First-principles data

According to PBEsol on HSE06 geometries, the vacancy–H complex (V_Ga–H_i) in zincblende gallium arsenide (charge -1, spin 1/2, about Cs symmetry, nucleus: As with 4 Ga at 2.45 to 2.47 Å, 4.15 Å from the atom with the most spin, mean of 2 alike) (remark: probably depends on the cell's size; rough, as it's sensitive to the k-mesh) has a C_Q(⁷⁵As) of 9.79 MHz.